Calculated properties

Compound, Symmetry, Functional, Remark, Mixing energy relative to Ba2MoO4 and Ba2MoS4 in the I4/mmm structure [meV per atom]
Mo2Ba4SO7, "C2/m, No. 12", HSE06, doubtful: it includes the strain energy of another functional's geometry, 125.3